Computed values

## Mn6Fe7 (P-1)
DFT (r2SCAN) results
net spin moment: 0.00 μB/atom

## Ca3AlTi2Si3O14F (P-1)
DFT (r2SCAN) results
net spin moment: 0.00 μB/atom

## Mg2CdSeS2 (Cmc2_1, No. 36)
hybrid DFT (HSE06) results
net spin moment: 0.00 μB/atom

## Be35IrO36 (P3m1)
DFT (r2SCAN) results
net spin moment: 0.00 μB/atom

## CoNi8 (P-3m1, No. 164)
DFT (r2SCAN) results
net spin moment: 0.85 μB/atom

## Li6Pt2Cu (R-3m, No. 166)
DFT (r2SCAN) results
net spin moment: 0.00 μB/atom

## Ca3Rh2Sb3 (Cmcm)
DFT (r2SCAN) results
net spin moment: 0.00 μB/atom

## TcRhAl2 (Fm-3m, No. 225)
DFT (r2SCAN) results
remark: the magnetic order is undecided
net spin moment: 0.00 μB/atom

## NaZnP (P4/nmm, No. 129)
DFT (r2SCAN) results
net spin moment: 0.00 μB/atom

## Sr2VO3 (P-3m1)
r2SCAN+U results
net spin moment: 0.00 μB/atom

## ScGa3N4 (Cm, No. 8)
hybrid DFT (HSE06) results
net spin moment: 0.00 μB/atom

## Ti2MoCu (P4/mmm, No. 123)
DFT (r2SCAN) results
net spin moment: 0.00 μB/atom

## KAlTe2 (C2/c, No. 15)
r2SCAN+rVV10 results
net spin moment: 0.00 μB/atom

## Li2Ni3Zn4 (P-3m1)
DFT (r2SCAN) results
net spin moment: 0.00 μB/atom

## HgIn2Te2 (P2_1/m, No. 11)
r2SCAN+rVV10 results
net spin moment: 0.00 μB/atom

## stephanite (Ag5SbS4)
DFT (r2SCAN) results
net spin moment: 0.00 μB/atom

## Al31BN32 (P-43m, No. 215)
DFT (r2SCAN) results
net spin moment: 0.00 μB/atom

## TiSn24Ge7O40 (P1, No. 1)
HSEsol results
net spin moment: 0.00 μB/atom

## Mg3HgCd8Te12 (P1, No. 1)
HSEsol results
net spin moment: 0.00 μB/atom

## Fe6CoGe (R-3m)
DFT (r2SCAN) results
net spin moment: 2.15 μB/atom

## CaPb15Zr16O48 (Imm2, No. 44)
hybrid DFT (HSE06) results
net spin moment: 0.00 μB/atom

## Hg2CdI6 (C2/c, No. 15)
r2SCAN+rVV10 results
net spin moment: 0.00 μB/atom

## BaSrInNbO6 (F-43m, No. 216)
DFT (r2SCAN) results
net spin moment: 0.00 μB/atom

## Sr2Ca2Bi2O (I4/mmm, No. 139)
DFT (r2SCAN) results
net spin moment: 0.00 μB/atom

## Zn24V15SbO64 (Cm, No. 8)
DFT (r2SCAN) results
net spin moment: 0.00 μB/atom

## SiSe (Cmc2_1, No. 36)
r2SCAN+rVV10 results
net spin moment: 0.00 μB/atom

## Li3FeCr2O6 (C2/m)
DFT (r2SCAN) results
net spin moment: 0.00 μB/atom

## In7SnV8O28 (C2, No. 5)
r2SCAN+U results
remark: the magnetic order is undecided
net spin moment: 0.02 μB/atom

## BaSn2P2 (R-3m, No. 166)
r2SCAN+rVV10 results
net spin moment: 0.00 μB/atom

## Cs3OCl (Pnma)
r2SCAN+rVV10 results
net spin moment: 0.00 μB/atom

## Ce2W2Si2C (C2/m)
DFT (r2SCAN) results
net spin moment: 0.00 μB/atom

## Cu2MnSiSe4 (Pmn21)
r2SCAN+rVV10 results
net spin moment: 0.00 μB/atom